Relaxed structures from a DFT study of Ru substituting for Si at the coincidence interface of Si-terminated CoSi2(111) with N-terminated WC-type TaN(0001)

They can include metastable forms and reference structures, such as a clean host or a free molecule. Learned potentials proposed many of the starting structures, and made any amorphous part.

A periodic cell (Co35N48RuSi69Ta36), relaxed in r2SCAN with the first 45 atoms held:
189
Lattice="9.3964 3.255 0 -7.5171 6.51 0 -0.7754 0.2275 25.0582" pbc="T T T"
Ta 1.243 6.477 20.294
Ta -1.62 7.061 20.345
Ta -4.402 7.584 20.32
Ta 0.317 9.251 20.282
Ta 0.34 1.654 20.4
Ta -2.516 2.176 20.389
Ta 5.021 3.206 20.403
Ta 2.19 3.766 20.399
Ta -0.641 4.386 20.411
Ta -3.502 4.877 20.402
Ta -6.312 5.417 20.385
Ta 4.037 5.917 20.4
N -1.221 1.073 21.616
N 5.325 4.849 21.649
N 1.466 8.096 21.562
N -2.223 3.815 21.657
N -5.101 4.271 21.656
N -0.349 6.086 21.668
N -5.903 7.038 21.727
N -1.121 8.677 21.718
N 3.455 2.626 21.77
N 0.604 3.313 21.799
N 2.375 5.402 21.755
N -3.159 6.54 21.75
Si 0.085 7.573 22.545
Si -4.241 7.507 22.83
Si 1.646 4.193 22.98
Si -0.588 0.895 23.198
Si -2.207 4.074 23.346
Si 5.314 4.475 23.313
Si 3.679 7.435 23.266
Co -2.213 6.383 23.612
Co -6.064 6.495 23.664
Co 6.92 2.899 23.793
Co 3.489 3.047 23.754
Co 1.75 6.306 23.801
Co -0.223 3.015 23.899
Co -4.011 3.235 24.411
Si -0.274 5.268 24.539
Si -4.089 5.486 24.519
Si 1.522 8.485 24.531
Si -2.158 1.924 24.7
Si 1.625 2.029 24.684
Si 3.479 5.184 24.723
Si -2.314 8.387 24.719
Si -5.219 6.031 0.992
Si -1.391 5.996 0.987
Si 2.338 6.008 1.036
Si 0.468 2.737 1.11
Si 4.206 2.754 1.094
Si 0.41 9.215 1.051
Si 6.069 5.878 1.452
Co -3.304 4.87 1.697
Co 0.449 4.92 1.785
Co 2.323 8.174 1.77
Co -1.399 1.591 1.906
Co 2.349 1.631 1.866
Co 4.159 4.877 1.937
Co -1.462 8.119 1.878
Si -1.401 3.815 2.625
Si 2.285 3.795 2.643
Si -3.322 7.014 2.636
Si 0.453 7.069 2.605
Si 4.171 7.09 2.647
Si 0.484 0.537 2.656
Si 6.078 3.741 2.708
Si -3.323 4.838 4.099
Si 0.444 4.847 4.119
Si 2.332 8.119 4.116
Si -1.435 1.551 4.204
Si 2.317 1.588 4.163
Si 4.182 4.843 4.215
Si -1.444 8.099 4.179
Co -1.436 3.73 4.913
Co 2.302 3.749 4.929
Co -3.343 6.998 4.925
Co 0.479 7.018 4.897
Co 0.458 0.486 4.971
Co 6.055 3.758 4.993
Co 4.195 7.028 4.952
Si -1.42 5.929 5.562
Si 0.446 2.64 5.727
Si 4.181 2.663 5.744
Si 2.322 5.918 5.726
Si 6.071 5.924 5.736
Si 0.438 9.176 5.695
Si -5.207 5.913 5.768
Si -1.388 3.658 7.188
Si 2.288 3.716 7.163
Si 4.139 6.926 7.243
Si 0.487 7.012 7.189
Si -3.371 7.051 7.197
Si 0.455 0.455 7.268
Si 6.038 3.729 7.267
Co -1.411 5.944 7.801
Co 0.427 9.161 7.99
Co 0.498 2.599 8.1
Co 4.125 2.648 8.086
Co 2.311 5.809 8.1
Co 6.062 5.91 8.114
Co -5.224 5.817 8.169
Si -3.218 4.863 8.305
Si 0.338 4.824 8.644
Si -1.476 8.06 8.7
Si -1.452 1.525 8.829
Si 2.208 8.008 8.836
Si 2.371 1.438 8.915
Si 4.235 4.775 8.871
Ru 2.316 3.662 9.899
Si -1.64 5.878 10.075
Si 0.244 9.13 10.241
Si 0.308 2.409 10.394
Co -3.635 4.72 10.386
Si 5.977 5.693 10.368
Si -5.582 5.936 10.403
Si 2.121 5.96 10.39
Co 0.119 4.678 10.832
Co -1.672 8.069 10.99
Co -1.524 1.455 11.192
Co 1.948 7.978 11.199
Co 2.237 1.391 11.463
Co 4.147 4.945 11.475
Si -1.864 3.815 11.568
Si -3.405 6.653 11.589
Si 0.017 6.769 11.67
Si 4.108 7.149 11.668
Si 6.053 3.664 11.995
Si -7.448 6.666 12.241
Si 2.104 3.767 12.258
N 5.298 4.803 13.15
N -1.323 8.767 13.087
N -1.198 1.087 13.152
N 3.263 2.753 13.242
N 2.482 5.288 13.235
N -0.274 6.076 13.225
N -6.041 7.103 13.176
N 1.599 8.272 13.155
N 0.695 3.345 13.285
N -2.175 3.838 13.253
N -5.035 4.327 13.299
N -3.169 6.487 13.273
Ta -2.514 2.18 14.505
Ta 4.939 3.234 14.54
Ta -0.624 4.391 14.522
Ta -3.462 4.88 14.544
Ta 4.063 5.933 14.53
Ta 1.28 6.549 14.505
Ta -1.592 7.093 14.499
Ta -4.435 7.609 14.525
Ta 0.281 9.239 14.509
Ta 0.293 1.702 14.57
Ta -6.259 5.439 14.56
Ta 2.169 3.813 14.719
N -1.277 1.107 16.006
N -2.204 3.803 16.005
N -5.028 4.331 16.019
N 5.308 4.88 16.011
N -0.321 5.996 15.987
N -3.154 6.518 15.999
N -5.976 7.076 16.027
N 1.552 8.158 15.995
N -1.279 8.691 15.996
N 3.431 2.7 16.064
N 0.59 3.278 16.077
N 2.505 5.455 16.056
Ta 1.234 6.523 17.431
Ta -1.587 7.059 17.427
Ta 0.294 9.237 17.421
Ta 0.29 1.641 17.473
Ta -2.524 2.182 17.454
Ta 4.999 3.26 17.462
Ta 2.175 3.804 17.509
Ta -0.655 4.355 17.465
Ta -3.465 4.882 17.459
Ta -6.281 5.43 17.451
Ta 4.062 5.97 17.471
Ta -4.405 7.59 17.451
N 1.55 8.141 18.843
N -1.261 1.109 18.881
N 3.443 2.709 18.905
N 0.604 3.274 18.924
N -2.215 3.813 18.916
N -5.044 4.335 18.91
N 5.314 4.872 18.913
N 2.494 5.417 18.894
N -0.342 5.981 18.867
N -3.155 6.5 18.88
N -5.979 7.05 18.896
N -1.268 8.679 18.864

A periodic cell (Co35N48RuSi69Ta36), relaxed in r2SCAN with the first 45 atoms held:
189
Lattice="9.3964 3.255 0 -7.5171 6.51 0 -0.7754 0.2275 25.0582" pbc="T T T"
Ta 1.243 6.477 20.294
Ta -1.62 7.061 20.345
Ta -4.402 7.584 20.32
Ta 0.317 9.251 20.282
Ta 0.34 1.654 20.4
Ta -2.516 2.176 20.389
Ta 5.021 3.206 20.403
Ta 2.19 3.766 20.399
Ta -0.641 4.386 20.411
Ta -3.502 4.877 20.402
Ta -6.312 5.417 20.385
Ta 4.037 5.917 20.4
N -1.221 1.073 21.616
N 5.325 4.849 21.649
N 1.466 8.096 21.562
N -2.223 3.815 21.657
N -5.101 4.271 21.656
N -0.349 6.086 21.668
N -5.903 7.038 21.727
N -1.121 8.677 21.718
N 3.455 2.626 21.77
N 0.604 3.313 21.799
N 2.375 5.402 21.755
N -3.159 6.54 21.75
Si 0.085 7.573 22.545
Si -4.241 7.507 22.83
Si 1.646 4.193 22.98
Si -0.588 0.895 23.198
Si -2.207 4.074 23.346
Si 5.314 4.475 23.313
Si 3.679 7.435 23.266
Co -2.213 6.383 23.612
Co -6.064 6.495 23.664
Co 6.92 2.899 23.793
Co 3.489 3.047 23.754
Co 1.75 6.306 23.801
Co -0.223 3.015 23.899
Co -4.011 3.235 24.411
Si -0.274 5.268 24.539
Si -4.089 5.486 24.519
Si 1.522 8.485 24.531
Si -2.158 1.924 24.7
Si 1.625 2.029 24.684
Si 3.479 5.184 24.723
Si -2.314 8.387 24.719
Si -1.374 6.042 0.986
Si -5.203 6.084 0.993
Si 2.354 6.07 1.031
Si 0.421 9.272 1.046
Si 0.484 2.801 1.104
Si 4.216 2.808 1.092
Si 6.09 5.96 1.461
Co -3.281 4.942 1.703
Co 0.473 4.984 1.784
Co 2.333 8.244 1.767
Co -1.385 1.66 1.895
Co 2.362 1.697 1.865
Co 4.18 4.946 1.927
Co -1.447 8.184 1.869
Si -1.375 3.889 2.628
Si -3.304 7.099 2.624
Si 0.471 7.143 2.588
Si 4.19 7.177 2.626
Si 0.5 0.62 2.655
Si 6.098 3.818 2.687
Si 2.308 3.87 2.652
Si -3.277 4.971 4.087
Si 0.48 4.975 4.115
Si 2.365 8.262 4.112
Si -1.39 1.699 4.188
Si 2.35 1.729 4.162
Si 4.215 4.992 4.207
Si -1.413 8.24 4.167
Co -1.398 3.867 4.913
Co -3.305 7.14 4.911
Co 0.503 7.163 4.866
Co 4.243 7.197 4.91
Co 0.498 0.65 4.975
Co 2.336 3.886 4.954
Co 6.102 3.915 4.961
Si -1.382 6.069 5.542
Si -3.299 2.828 5.725
Si 4.236 2.822 5.7
Si 2.367 6.085 5.663
Si 0.478 9.333 5.675
Si 0.487 2.803 5.758
Si -5.167 6.083 5.762
Si -1.373 3.848 7.181
Si 2.386 3.897 7.221
Si 6.133 3.955 7.235
Si -3.29 7.243 7.17
Si 0.557 7.241 7.155
Si 4.197 7.192 7.183
Si 0.508 0.669 7.271
Co -1.345 6.148 7.78
Co 4.285 2.86 8.047
Co 2.398 6.087 7.975
Co 0.498 9.378 7.978
Co -3.353 2.876 8.108
Co 0.501 2.821 8.18
Co -5.163 6.076 8.179
Si -3.174 5.078 8.321
Si 0.489 5.063 8.472
Si -1.345 8.242 8.736
Si -1.456 1.76 8.795
Si 2.485 1.795 8.82
Si 4.169 4.982 8.859
Si 2.29 8.192 8.868
Si -1.554 5.997 10.029
Si 2.167 5.877 10.242
Si 0.468 9.358 10.214
Si 4.442 2.864 10.308
Si 0.725 2.283 10.415
Co -3.61 4.928 10.41
Si 5.909 5.856 10.385
Si -5.322 6.397 10.408
Co 0.118 4.441 10.543
Co -1.488 1.739 11.081
Co -1.283 8.139 11.085
Co 1.767 7.831 11.281
Co 3.998 4.98 11.405
Co 2.806 2.057 11.493
Si -1.899 3.94 11.597
Si -3.186 6.846 11.628
Si 4.042 7.316 11.595
Si 0.123 6.363 11.705
Ru 0.487 0.415 11.806
Si 1.641 3.969 12.12
Si 6.45 3.744 12.238
N -1.395 1.085 13.125
N 5.287 4.742 13.114
N -1.266 8.711 13.122
N 2.432 5.219 13.177
N 1.557 8.106 13.22
N 3.344 2.656 13.3
N -2.193 3.835 13.282
N -5.041 4.291 13.27
N -0.329 5.961 13.307
N -3.124 6.468 13.294
N 0.624 3.278 13.376
N -5.981 7.064 13.399
Ta -2.558 2.173 14.534
Ta 4.945 3.203 14.539
Ta -3.487 4.854 14.547
Ta -6.301 5.394 14.53
Ta 4.049 5.884 14.494
Ta 1.256 6.492 14.519
Ta -1.575 7.066 14.545
Ta -4.409 7.567 14.547
Ta 0.302 9.196 14.507
Ta 0.241 1.626 14.56
Ta -0.652 4.339 14.588
Ta 2.178 3.748 14.67
N -1.295 1.084 16.017
N -2.226 3.786 16.029
N -5.047 4.301 16.008
N 5.29 4.859 16.016
N 2.501 5.407 16.036
N -0.329 5.962 16.022
N -3.154 6.487 16.025
N -5.994 7.045 16.043
N 1.546 8.12 16
N -1.273 8.67 16.013
N 3.425 2.677 16.065
N 0.587 3.237 16.077
Ta 1.234 6.496 17.435
Ta -1.591 7.04 17.444
Ta 0.29 9.217 17.425
Ta 0.283 1.619 17.477
Ta -2.535 2.164 17.463
Ta 4.994 3.242 17.464
Ta 2.171 3.781 17.497
Ta -0.659 4.332 17.483
Ta -3.478 4.864 17.465
Ta -6.289 5.408 17.45
Ta 4.052 5.949 17.461
Ta -4.413 7.572 17.46
N 1.547 8.127 18.844
N -1.265 1.099 18.884
N 3.44 2.7 18.906
N 0.604 3.262 18.926
N -2.221 3.803 18.922
N -5.049 4.321 18.91
N 5.307 4.861 18.915
N 2.491 5.401 18.892
N -0.343 5.969 18.875
N -3.159 6.488 18.886
N -5.983 7.037 18.898
N -1.269 8.671 18.869

A slab (Co35N48RuSi69Ta36), relaxed in r2SCAN with the first 45 atoms held:
189
Lattice="9.3964 3.255 0 -7.5171 6.51 0 0 0 36.38" pbc="T T F"
Ta 7.834 2.741 13.385
Ta 1.243 6.477 13.397
Ta -1.62 7.061 13.447
Ta -4.402 7.584 13.423
Ta 0.34 1.654 13.502
Ta 5.021 3.206 13.506
Ta 2.19 3.766 13.502
Ta -0.641 4.386 13.514
Ta -3.502 4.877 13.504
Ta 6.88 5.431 13.491
Ta 4.037 5.917 13.502
Ta 3.084 8.672 13.487
N -1.221 1.073 14.719
N 1.466 8.096 14.665
N -2.223 3.815 14.759
N 5.325 4.849 14.752
N -0.349 6.086 14.77
N -5.903 7.038 14.83
N 4.295 7.526 14.759
N -1.121 8.677 14.821
N 3.455 2.626 14.873
N 0.604 3.313 14.901
N 2.375 5.402 14.858
N -3.159 6.54 14.853
Si 0.085 7.573 15.648
Si -4.241 7.507 15.932
Si 1.646 4.193 16.083
Si -0.588 0.895 16.301
Si -2.207 4.074 16.448
Si 5.314 4.475 16.415
Si 3.679 7.435 16.369
Co -2.213 6.383 16.715
Co -6.064 6.495 16.767
Co 6.92 2.899 16.895
Co 3.489 3.047 16.857
Co 1.75 6.306 16.904
Co -0.223 3.015 17.001
Co 5.385 6.49 17.513
Si -0.274 5.268 17.642
Si -4.089 5.486 17.621
Si 1.522 8.485 17.634
Si -2.158 1.924 17.802
Si 5.203 1.877 17.822
Si 1.625 2.029 17.787
Si 3.479 5.184 17.825
N 1.542 0.548 6.513
N 6.242 2.172 6.504
N 3.427 2.716 6.516
N 0.609 3.262 6.521
N -2.211 3.803 6.524
N 8.124 4.349 6.513
N 5.307 4.887 6.523
N 2.492 5.427 6.514
N -0.333 5.969 6.508
N -3.156 6.51 6.512
N 4.364 7.598 6.52
N 1.545 8.142 6.5
Ta 3.112 1.078 7.578
Ta 0.295 1.626 7.587
Ta 7.812 2.709 7.565
Ta 4.995 3.249 7.584
Ta 2.178 3.792 7.588
Ta -0.644 4.336 7.591
Ta -3.465 4.875 7.593
Ta 6.874 5.423 7.594
Ta 4.058 5.961 7.593
Ta 1.237 6.503 7.567
Ta -1.587 7.045 7.571
Ta 3.113 8.674 7.578
N 1.546 0.539 9.144
N 6.243 2.166 9.133
N 3.429 2.708 9.148
N 8.127 4.347 9.145
N 2.493 5.413 9.145
N -0.334 5.957 9.137
N -3.154 6.499 9.143
N 1.551 8.132 9.128
N 0.609 3.253 9.155
N -2.212 3.794 9.158
N 5.308 4.878 9.156
N 4.368 7.585 9.152
Ta 7.815 2.714 10.536
Ta 1.236 6.502 10.54
Ta -1.587 7.046 10.549
Ta 3.113 1.078 10.553
Ta 0.297 1.63 10.57
Ta 4.996 3.251 10.568
Ta 2.177 3.79 10.571
Ta -0.647 4.336 10.576
Ta -3.468 4.873 10.576
Ta 6.873 5.427 10.578
Ta 4.056 5.958 10.578
Ta 3.114 8.673 10.558
N 1.54 0.534 12.001
N -1.255 1.105 11.991
N 6.249 2.165 11.976
N 3.439 2.707 12.006
N 0.612 3.267 12.024
N -2.214 3.808 12.03
N 5.311 4.867 12.024
N 2.49 5.401 11.996
N -0.342 5.971 11.979
N -3.158 6.495 11.992
N 4.35 7.582 12.02
N 1.55 8.13 11.952
Si 3.431 3.012 19.249
Si 7.146 2.969 19.213
Si -5.998 6.289 19.153
Si -2.168 6.255 19.15
Si 1.561 6.273 19.193
Si -0.305 3.008 19.265
Si 5.285 6.149 19.616
Co -4.083 5.134 19.864
Co 1.537 8.44 19.934
Co 1.575 1.894 20.029
Co 5.278 1.874 20.041
Co -0.326 5.192 19.953
Co 3.382 5.139 20.093
Co 7.217 5.127 20.06
Si -0.295 0.813 20.802
Si -2.174 4.095 20.787
Si 1.506 4.065 20.788
Si -4.098 7.286 20.794
Si -0.328 7.34 20.785
Si 3.389 7.362 20.788
Si 5.306 4.012 20.857
Si 1.552 1.892 22.33
Si 5.311 1.885 22.347
Si -4.084 5.149 22.261
Si -0.329 5.175 22.292
Si 1.549 8.421 22.288
Si 3.427 5.148 22.372
Si 7.186 5.144 22.363
Co -0.33 0.809 23.101
Co -2.205 4.081 23.073
Co 1.536 4.069 23.065
Co 5.306 4.058 23.133
Co -4.09 7.3 23.084
Co -0.313 7.333 23.09
Co 3.432 7.337 23.075
Si -2.2 6.244 23.842
Si 5.315 6.247 23.848
Si -0.344 2.979 23.856
Si 3.425 2.963 23.859
Si 7.193 2.98 23.88
Si -5.972 6.233 23.852
Si 1.555 6.252 23.853
Si 1.549 4.065 25.292
Si -0.346 0.811 25.398
Si 5.32 4.044 25.415
Si -2.187 4.082 25.376
Si -4.106 7.327 25.384
Si -0.311 7.338 25.39
Si 3.437 7.301 25.379
Co -0.301 2.993 26.172
Co 3.401 2.993 26.175
Co 7.195 2.978 26.205
Co -5.988 6.186 26.158
Co 1.554 6.204 26.17
Co 5.37 6.241 26.157
Co -2.233 6.285 26.152
Si 1.547 1.772 26.871
Si -4.081 5.151 26.907
Si -0.429 5.214 26.864
Si 3.54 5.209 26.864
Si -2.179 1.896 26.967
Si 5.296 1.918 26.967
Si 1.545 8.379 26.969
Ru 1.552 4.065 27.768
Si -0.406 2.933 28.522
Si 3.51 2.935 28.524
Si 7.193 2.978 28.505
Si -5.98 6.229 28.477
Si 5.326 6.227 28.476
Si -2.204 6.25 28.471
Si 1.551 6.326 28.521
Co 1.55 1.868 29.185
Co -4.084 5.151 29.183
Co -0.35 5.166 29.182
Co 3.459 5.162 29.179
Co -2.186 1.893 29.307
Co 5.303 1.91 29.306
Co 1.544 8.386 29.31
Si -0.308 0.76 29.916
Si -2.253 4.106 29.858
Si 5.344 4.104 29.911
Si -4.093 7.259 29.86
Si -0.379 7.327 29.914
Si 3.491 7.342 29.857

A slab (Co35N48RuSi69Ta36), relaxed in r2SCAN with the first 45 atoms held:
189
Lattice="9.3964 3.255 0 -7.5171 6.51 0 0 0 36.38" pbc="T T F"
Ta 7.834 2.741 13.385
Ta 1.243 6.477 13.397
Ta -1.62 7.061 13.447
Ta -4.402 7.584 13.423
Ta 0.34 1.654 13.502
Ta 5.021 3.206 13.506
Ta 2.19 3.766 13.502
Ta -0.641 4.386 13.514
Ta -3.502 4.877 13.504
Ta 6.88 5.431 13.491
Ta 4.037 5.917 13.502
Ta 3.084 8.672 13.487
N -1.221 1.073 14.719
N 1.466 8.096 14.665
N -2.223 3.815 14.759
N 5.325 4.849 14.752
N -0.349 6.086 14.77
N -5.903 7.038 14.83
N 4.295 7.526 14.759
N -1.121 8.677 14.821
N 3.455 2.626 14.873
N 0.604 3.313 14.901
N 2.375 5.402 14.858
N -3.159 6.54 14.853
Si 0.085 7.573 15.648
Si -4.241 7.507 15.932
Si 1.646 4.193 16.083
Si -0.588 0.895 16.301
Si -2.207 4.074 16.448
Si 5.314 4.475 16.415
Si 3.679 7.435 16.369
Co -2.213 6.383 16.715
Co -6.064 6.495 16.767
Co 6.92 2.899 16.895
Co 3.489 3.047 16.857
Co 1.75 6.306 16.904
Co -0.223 3.015 17.001
Co 5.385 6.49 17.513
Si -0.274 5.268 17.642
Si -4.089 5.486 17.621
Si 1.522 8.485 17.634
Si -2.158 1.924 17.802
Si 5.203 1.877 17.822
Si 1.625 2.029 17.787
Si 3.479 5.184 17.825
N 1.542 0.548 6.512
N 6.242 2.172 6.504
N 3.427 2.716 6.516
N 0.609 3.262 6.521
N -2.211 3.803 6.524
N 8.124 4.349 6.513
N 5.307 4.887 6.523
N 2.491 5.427 6.514
N -0.333 5.969 6.507
N -3.156 6.51 6.512
N 4.364 7.598 6.519
N 1.545 8.142 6.5
Ta 3.112 1.078 7.578
Ta 0.295 1.626 7.586
Ta 7.812 2.709 7.564
Ta 4.995 3.249 7.584
Ta 2.177 3.793 7.587
Ta -0.644 4.336 7.591
Ta -3.465 4.875 7.592
Ta 6.874 5.423 7.594
Ta 4.058 5.961 7.593
Ta 1.237 6.503 7.567
Ta -1.587 7.045 7.571
Ta 3.113 8.674 7.578
N 1.546 0.539 9.144
N 6.243 2.166 9.133
N 3.429 2.708 9.148
N 8.127 4.347 9.144
N 2.493 5.414 9.145
N -0.334 5.957 9.137
N -3.154 6.499 9.143
N 1.551 8.132 9.128
N 0.609 3.253 9.154
N -2.212 3.794 9.157
N 5.308 4.878 9.156
N 4.368 7.585 9.152
Ta 7.815 2.714 10.536
Ta 1.236 6.502 10.54
Ta -1.587 7.046 10.549
Ta 3.113 1.078 10.553
Ta 0.297 1.63 10.57
Ta 4.996 3.251 10.568
Ta 2.177 3.79 10.571
Ta -0.647 4.337 10.576
Ta -3.468 4.873 10.576
Ta 6.873 5.427 10.578
Ta 4.056 5.958 10.577
Ta 3.114 8.674 10.558
N 1.54 0.534 12.001
N -1.255 1.105 11.991
N 6.249 2.165 11.976
N 3.439 2.707 12.006
N 0.612 3.267 12.024
N -2.214 3.808 12.03
N 5.311 4.867 12.024
N 2.49 5.401 11.996
N -0.342 5.971 11.979
N -3.158 6.495 11.992
N 4.35 7.582 12.02
N 1.55 8.13 11.952
Si -2.169 6.253 19.148
Si 7.145 2.969 19.209
Si -6 6.29 19.153
Si 1.557 6.267 19.192
Si -0.305 3.007 19.268
Si 3.426 3.01 19.252
Si 5.274 6.149 19.615
Co -4.086 5.135 19.859
Co 1.535 8.436 19.932
Co 1.571 1.894 20.036
Co 5.278 1.875 20.04
Co -0.329 5.187 19.957
Co 3.374 5.134 20.094
Co 7.211 5.129 20.055
Si -0.304 0.811 20.797
Si 5.301 4.013 20.849
Si -2.183 4.094 20.782
Si 1.505 4.063 20.818
Si -4.097 7.285 20.793
Si -0.33 7.336 20.776
Si 3.385 7.358 20.78
Si 1.547 1.891 22.338
Si 5.298 1.879 22.344
Si -4.096 5.15 22.253
Si -0.331 5.162 22.297
Si 1.541 8.415 22.283
Si 3.405 5.134 22.374
Si 7.187 5.141 22.357
Co -0.327 0.804 23.1
Co -2.225 4.077 23.064
Co 1.522 4.051 23.119
Co 5.3 4.06 23.118
Co -4.102 7.298 23.091
Co -0.322 7.323 23.075
Co 3.425 7.328 23.063
Si -2.2 6.229 23.836
Si 1.55 6.246 23.845
Si 5.3 6.241 23.847
Si -0.373 2.985 23.854
Si 3.429 2.972 23.859
Si 7.178 2.97 23.855
Si -5.975 6.208 23.852
Si -0.346 0.794 25.389
Si 5.289 4.04 25.418
Si -2.204 4.055 25.388
Si 1.537 4.063 25.4
Si -4.086 7.304 25.386
Si -0.332 7.313 25.384
Si 3.417 7.326 25.386
Co -2.22 6.24 26.138
Co 1.538 6.212 26.145
Co 5.301 6.226 26.142
Co -0.341 2.966 26.172
Co 3.413 2.962 26.177
Co 7.198 2.969 26.154
Co -5.974 6.229 26.17
Si 5.327 1.894 26.938
Si -4.081 5.12 26.923
Si 7.156 5.14 26.933
Si -0.356 5.155 26.932
Si 3.434 5.157 26.929
Si 1.543 8.367 26.937
Ru 1.536 1.882 26.977
Si -2.217 6.234 28.445
Si 1.538 6.213 28.449
Si -0.354 2.976 28.497
Si 3.439 2.976 28.502
Si 7.194 2.964 28.455
Si -5.974 6.203 28.498
Si 5.302 6.223 28.46
Co 5.304 1.888 29.229
Co -4.091 5.149 29.21
Co -0.343 5.136 29.224
Co 3.414 5.135 29.217
Co 7.187 5.133 29.221
Co 1.55 8.386 29.228
Co 1.542 1.881 29.269
Si -0.351 0.787 29.922
Si -2.235 4.055 29.881
Si 1.537 4.071 29.919
Si 5.306 4.07 29.886
Si -4.081 7.306 29.92
Si -0.338 7.309 29.884
Si 3.434 7.296 29.881

A slab (Co35N48RuSi69Ta36), relaxed in r2SCAN with the first 45 atoms held:
189
Lattice="9.3964 3.255 0 -7.5171 6.51 0 0 0 36.38" pbc="T T F"
Ta 7.834 2.741 13.385
Ta 1.243 6.477 13.397
Ta -1.62 7.061 13.447
Ta -4.402 7.584 13.423
Ta 0.34 1.654 13.502
Ta 5.021 3.206 13.506
Ta 2.19 3.766 13.502
Ta -0.641 4.386 13.514
Ta -3.502 4.877 13.504
Ta 6.88 5.431 13.491
Ta 4.037 5.917 13.502
Ta 3.084 8.672 13.487
N -1.221 1.073 14.719
N 1.466 8.096 14.665
N -2.223 3.815 14.759
N 5.325 4.849 14.752
N -0.349 6.086 14.77
N -5.903 7.038 14.83
N 4.295 7.526 14.759
N -1.121 8.677 14.821
N 3.455 2.626 14.873
N 0.604 3.313 14.901
N 2.375 5.402 14.858
N -3.159 6.54 14.853
Si 0.085 7.573 15.648
Si -4.241 7.507 15.932
Si 1.646 4.193 16.083
Si -0.588 0.895 16.301
Si -2.207 4.074 16.448
Si 5.314 4.475 16.415
Si 3.679 7.435 16.369
Co -2.213 6.383 16.715
Co -6.064 6.495 16.767
Co 6.92 2.899 16.895
Co 3.489 3.047 16.857
Co 1.75 6.306 16.904
Co -0.223 3.015 17.001
Co 5.385 6.49 17.513
Si -0.274 5.268 17.642
Si -4.089 5.486 17.621
Si 1.522 8.485 17.634
Si -2.158 1.924 17.802
Si 5.203 1.877 17.822
Si 1.625 2.029 17.787
Si 3.479 5.184 17.825
N 1.542 0.548 6.513
N 6.242 2.172 6.504
N 3.427 2.716 6.516
N 0.609 3.262 6.521
N -2.211 3.803 6.524
N 8.124 4.349 6.513
N 5.307 4.886 6.523
N 2.492 5.427 6.514
N -0.333 5.969 6.507
N -3.156 6.51 6.512
N 4.364 7.598 6.52
N 1.545 8.142 6.5
Ta 3.112 1.078 7.578
Ta 0.295 1.626 7.587
Ta 7.812 2.709 7.564
Ta 4.995 3.249 7.584
Ta 2.177 3.792 7.588
Ta -0.644 4.336 7.591
Ta -3.465 4.875 7.592
Ta 6.874 5.423 7.594
Ta 4.058 5.961 7.593
Ta 1.237 6.503 7.567
Ta -1.587 7.045 7.571
Ta 3.113 8.674 7.578
N 1.546 0.539 9.144
N 6.243 2.166 9.133
N 3.429 2.708 9.148
N 8.127 4.347 9.144
N 2.493 5.413 9.145
N -0.334 5.957 9.137
N -3.154 6.499 9.143
N 1.551 8.132 9.128
N 0.609 3.253 9.155
N -2.212 3.794 9.158
N 5.308 4.878 9.156
N 4.368 7.585 9.152
Ta 7.815 2.714 10.536
Ta 1.236 6.502 10.54
Ta -1.587 7.046 10.549
Ta 3.113 1.078 10.553
Ta 0.297 1.63 10.57
Ta 4.996 3.251 10.568
Ta 2.177 3.79 10.571
Ta -0.647 4.336 10.576
Ta -3.468 4.873 10.576
Ta 6.873 5.427 10.578
Ta 4.056 5.958 10.577
Ta 3.114 8.673 10.558
N 1.54 0.534 12.001
N -1.255 1.105 11.991
N 6.249 2.165 11.976
N 3.439 2.707 12.006
N 0.612 3.267 12.024
N -2.214 3.808 12.03
N 5.311 4.867 12.024
N 2.49 5.401 11.996
N -0.342 5.971 11.979
N -3.158 6.495 11.992
N 4.35 7.582 12.02
N 1.55 8.13 11.952
Si -2.167 6.255 19.149
Si 7.143 2.971 19.21
Si -5.998 6.292 19.157
Si 1.559 6.274 19.192
Si -0.306 3.011 19.266
Si 3.428 3.015 19.25
Si 5.276 6.152 19.615
Co -4.083 5.137 19.863
Co 1.534 8.441 19.932
Co 1.572 1.9 20.032
Co 5.275 1.875 20.039
Co -0.324 5.191 19.955
Co 3.376 5.141 20.095
Co 7.21 5.13 20.056
Si -0.3 0.816 20.795
Si -2.177 4.096 20.783
Si 1.505 4.065 20.814
Si -4.101 7.29 20.792
Si -0.33 7.341 20.777
Si 3.385 7.367 20.787
Si 5.299 4.014 20.852
Si 1.547 1.9 22.338
Si 5.298 1.891 22.345
Si -4.094 5.157 22.259
Si -0.333 5.174 22.298
Si 1.545 8.425 22.288
Si 3.413 5.156 22.376
Si 7.182 5.151 22.359
Co -0.334 0.812 23.088
Co -2.218 4.087 23.066
Co 1.527 4.072 23.104
Co 5.296 4.067 23.122
Co -4.099 7.302 23.081
Co -0.32 7.336 23.075
Co 3.428 7.35 23.073
Si -0.348 2.988 23.849
Si -2.205 6.246 23.838
Si 1.549 6.252 23.848
Si 5.306 6.251 23.848
Si 3.411 2.974 23.856
Si 7.183 2.982 23.859
Si -5.978 6.245 23.892
Si -0.34 0.819 25.383
Si -2.206 4.077 25.379
Si 1.538 4.083 25.4
Si 5.305 4.075 25.414
Si -4.091 7.333 25.379
Si -0.334 7.326 25.383
Si 3.428 7.335 25.374
Co -2.216 6.249 26.144
Co -0.338 2.983 26.152
Co 3.415 2.991 26.161
Co 7.187 2.98 26.162
Co -5.973 6.25 26.205
Co 1.553 6.253 26.152
Co 5.31 6.253 26.155
Si 1.54 1.924 26.94
Si 5.293 1.903 26.939
Si -4.076 5.155 26.933
Si -0.332 5.16 26.925
Si 3.429 5.171 26.936
Si 7.189 5.15 26.936
Si 1.534 8.405 26.941
Si -2.184 6.241 28.449
Si -0.344 3.019 28.452
Si 3.422 3.027 28.461
Si 7.156 2.971 28.461
Ru -5.971 6.249 28.544
Si 1.527 6.226 28.453
Si 5.335 6.234 28.46
Co 1.538 1.946 29.226
Co 5.292 1.906 29.229
Co -4.054 5.151 29.219
Co -0.334 5.162 29.218
Co 3.434 5.174 29.227
Co 7.188 5.15 29.227
Co 1.517 8.392 29.227
Si -0.367 0.833 29.853
Si -2.211 4.074 29.876
Si 1.55 4.083 29.878
Si 5.303 4.075 29.868
Si -0.336 7.33 29.88
Si 3.432 7.3 29.851
Si -4.066 7.354 29.854
